First-principles data

When the CaLaPTe (11$\bar{2}$0) surface (R3m, No. 160) (slab thickness = 15.1 Å) is calculated with hybrid DFT (HSE06), the conduction band minimum below the vacuum level is 3.0 eV.